DFT results

wurtzite CoO(0001) with 5.7 bridging OH per nm² (a model of cobalt's native oxide) versus amorphous SiO2 with 4.1 OH per nm², initial uptake of tricarbonyl(trimethylenemethane)ruthenium after the inhibitor acetylacetone (enol) (100 Pa; a full layer wherever it stays), precursor at 10 Pa; transition-state theory on optB88-vdW//r²SCAN+rVV10 (no better than guessing on published processes) (remark: r2SCAN+rVV10 missed its lab check on sticking probabilities; first steps on ideal surfaces, not a film's selectivity; one patch of a glass that a learned potential made; the reference surface relaxed to a lower form; the slab has a lower form; this approach missed its lab check on selectivity; this method nearly closes the oxide's gap; uptake on oxidised Co is rough); log₁₀ of the uptake selectivity ratio, oxidized Co over SiO₂, at 150 °C -21.0
conversion of the ring species cyclo[CH₂CH₂CH₂CH₂CH₂CH₂]* to cyclo[CH₂CH₂CH₂CH₂CH₂CH]* with release of H* onto Ni(111); harmonic transition-state theory on rev-vdW-DF2 (remark: this method missed its lab check on barriers); 200 °C forward rate constant, log10(k/s⁻¹) 5.8; 300 °C forward rate constant, log10(k/s⁻¹) 7.0; 400 °C forward rate constant, log10(k/s⁻¹) 7.8; log₁₀(k_−1/s⁻¹), reverse step, per site with θ = 1 for each reacting adsorbate, T = 300 °C 8.9; log10 of the reaction probability per gas-surface collision at 300 °C -3.1
amorphous Ga-Zn oxide (Ga:Zn = 1:5), Zn atom (with a share of the trapped electrons; neighbours O at 1.88, 1.99 and 2.09 Å; nearest metal Zn at 2.49 Å; 1.83 Å from the defect) at an O vacancy (charge 0; the missing O was bonded to 1 Ga and 3 Zn; nearest metals Zn at 1.3 Å, Zn at 1.6 Å, Zn at 1.8 Å, Ga at 2.3 Å and Zn at 3.3 Å); r²SCAN ΔSCF (remark: not checked against measurements; a learned potential made the glass); ΔE_B(Zn 2p) with respect to the pristine-film Zn average -0.22 eV
free-standing HfO₂ slab (parent phase: monoclinic P21/c, orientation: (111), cation layers: 5), with 4 H2O taken up on each face per 49 Å² cell; LDA on r²SCAN+rVV10 geometries (remark: not checked against measurements); total energy referenced to the bulk monoclinic (P21/c) crystal and isolated H₂O molecules at T = 0 K -161.8 meV per cation
Pt in place of one Pd atom 2.3 Å below the Pd(111) surface; RPBE on rescaled rev-vdW-DF2 geometries (remark: the same calculation in rev-vdW-DF2 missed its lab check on pure metals); reaction energy ΔE for host + Pt(s) → Pt-substituted host + Pd(s) -0.05 eV; energy change on moving the impurity to this site from an equivalent site 4.5 Å below the surface 0.04 eV
gaseous ScCl3; PBE0-D3(BJ); Sc-Cl bond length (central atom to ligand) 2.269 Å; intrinsic atomic orbital charge on the central Sc 1.32 e; q(Sc) of the central atom from Bader analysis 2.01 e
(101) face of alpha-cristobalite SiO₂ carrying 4.9 hydroxyls per square nanometre as single silanols, O atom (in C2F3O2; bonded to C; accepting an H bond from O) of the adsorbed product of the step OH* + CF3COOH → O2CCF3* + H2O, coverage 0.61 per nm²; r²SCAN ΔSCF on r²SCAN+rVV10 geometries (remark: not checked against measurements; the product may have lower forms); O 1s core-level shift with respect to C-bound O in gaseous CF₃COOH -0.84 eV; ΔBE_initial(O 1s) vs. O bonded to C in CF₃COOH(g) 0.21 eV; O 1s BE shift due to final-state effects, referenced to O bound to C in CF₃COOH vapor -1.05 eV
amorphous In-Ga-Zn oxide (In:Ga:Zn = 5:1:6), O atom (neighbours Zn at 2.00 Å (which has 3 O), In at 2.11 Å (5 O), Zn at 2.17 Å (5 O), In at 2.31 Å (6 O); 2.94 Å from the defect) at an O vacancy (charge +1; the missing O was bonded to 4 Zn; nearest metals Zn at 1.8 Å, Zn at 1.8 Å, Zn at 1.9 Å, Zn at 2.1 Å and Ga at 3.4 Å); HSE06 on r²SCAN geometries (remark: not checked against measurements; a learned potential made the glass; it may ionize in a larger cell; this form is never the stable one in HSE06); isotropic hyperfine interaction constant of the ¹⁷O nucleus -40.8 MHz; smallest-magnitude ¹⁷O A-tensor principal component -34.1 MHz; ¹⁷O HFC tensor principal value of intermediate magnitude -34.2 MHz; ¹⁷O hyperfine coupling A_zz (largest-magnitude principal value) -54.2 MHz
amorphous InGaZnO4 of low density (5.53 g/cm³), In atom (bonded to 6 O; to 5 O without the defect; 3.28 Å from the defect) at interstitial H (charge +1; as a hydroxyl; nearest metals Ga at 2.3 Å, In at 2.8 Å, In at 2.9 Å, In at 3.2 Å and In at 3.3 Å); DFT-r2SCAN (remark: not checked against measurements; a learned potential made the glass; without the cell's charged background, about 0.2 eV higher per unit of positive charge; with the core hole its sign may differ); initial-state contribution to the In 1s binding energy shift from the average over In atoms in the defect-free film 0.01 eV; change in the atom's initial-state In 1s binding energy on introducing the defect 0.07 eV
first transition state in the aqueous cleavage of the Ti-N bond of Ti(OOH)(OH)2-NHTi(OH)3 (a cluster model of titanium nitride in peroxide) by H2O2 (keeping its O-O bond), 3 further explicit waters, etchant at 1 mol/L, a path on which the metal first binds the new group; at this point: Ti-O forms; ωB97M-V/SMD//B3LYP-D4; Ti–N(leaving group) Wiberg bond index 0.54; IAO charge on the central Ti atom 1.48 e; charge of the departing N atom in the intrinsic atomic orbital basis -0.95 e; WBI(Ti–O, forming) 0.04
the reaction Mo(N(CH3)2)4(NH)* → Mo(HN(CH3)2)(N(CH3)2)3N* on Mo/N-terminated β-Mo2N(001); rev-vdW-DF2 (remark: this method puts whole depositions too far uphill); reaction energy at infinite separation of the adsorbed species 0.54 eV
the aqueous oxidation of the Ge-Ge bond of GeH3-GeH3 (a cluster model of germanium) by H2O2, 3 further explicit waters, etchant at 1 mol/L, one-step oxidation; LC-ωPBE-D3(BJ)/SMD//B3LYP-D4 (remark: this method missed its lab check; the change with temperature is unreliable; B3LYP-D4 and ωB97M-V disagree, so the saddle may be misplaced; ωB97M-V's barriers for Ge and SiGe are far above those from measured etch rates); log10 of the Eyring rate constant per bond (s⁻¹) at 80 °C and 1 M etchant -20.0